First-principles data

LiSiNO [Pca21], -3.6% uniaxial strain along [010] by DFT-PBE → effective mass of electrons 0.49 m0
tetragonal SnGeSe4 [I-4, No. 82], (001) plane strained biaxially by +1.5% by DFT-PBE → effective mass of electrons 0.29 m0